Sr2MgPt4Sn3 (P-4m2)
functional: DFT (r2SCAN)
NN Pt–Sn separation: 2.64 Å
NN Mg–Pt separation: 2.69 Å
NN Sr–Sn separation: 3.49 Å

KNp3O9 (P1)
functional: r2SCAN+U
NN Np–O separation: 1.90 Å
NN K–O separation: 2.85 Å

Zr3SiC (Cmcm)
functional: DFT (r2SCAN)
NN Zr–C separation: 2.30 Å
NN Zr–Si separation: 2.76 Å

SrFeGe2 (P21/m)
functional: DFT (r2SCAN)
NN Fe–Ge separation: 2.45 Å
NN Sr–Ge separation: 3.22 Å

Ba2Ca3Au2 (C2/m)
functional: DFT (r2SCAN)
NN Ca–Au separation: 3.02 Å
NN Ba–Au separation: 3.38 Å

TlBi3O4I2 (Amm2)
functional: DFT (r2SCAN)
NN Bi–O separation: 2.21 Å
NN Tl–O separation: 2.73 Å
NN Bi–I separation: 3.50 Å
NN Tl–I separation: 3.57 Å

Rb2CaI2Br2 (I4/mmm)
functional: r2SCAN+rVV10
NN Ca–Br separation: 2.79 Å
NN Ca–I separation: 3.10 Å
NN Rb–I separation: 3.61 Å

LaRuZn4 (Cmmm)
functional: DFT (r2SCAN)
NN Zn–Zn separation: 2.47 Å
NN Ru–Zn separation: 2.52 Å
NN La–Ru separation: 2.63 Å

Sc2Cu2Ga (P4/mbm)
functional: DFT (r2SCAN)
NN Cu–Cu separation: 2.46 Å
NN Sc–Cu separation: 2.64 Å
NN Cu–Ga separation: 2.74 Å

TiCoB (P-62m)
functional: DFT (r2SCAN)
NN Co–B separation: 2.10 Å
NN Ti–B separation: 2.34 Å

BaCuPuO5 (C2/c)
functional: r2SCAN+U
NN Cu–O separation: 1.91 Å
NN Pu–O separation: 2.01 Å
NN Ba–O separation: 2.59 Å

C16H11Cl2CuN3O2 (P-1)
functional: r2SCAN+rVV10
NN C–H separation: 1.08 Å
NN C–O separation: 1.21 Å
NN C–N separation: 1.33 Å
NN C–C separation: 1.38 Å
NN Cu–N separation: 1.98 Å
NN Cu–Cl separation: 2.23 Å